cuprite (dicopper oxide), substitutional Nb impurity at the Cu site (Nb_Cu) by HSE06 hybrid DFT (remark: this charge state isn't settled) -> minimum Nb–O interatomic distance in charge state +2 1.95 angstrom, magnitude of the Nb displacement from its lattice site for defect charge +2 0.02 angstrom, minimum Nb–O interatomic distance in charge state +1 1.96 angstrom, magnitude of the Nb displacement from its lattice site for defect charge +1 0.02 angstrom, minimum Nb–O interatomic distance in charge state 0 1.75 angstrom, magnitude of the Nb displacement from its lattice site for defect charge 0 0.24 angstrom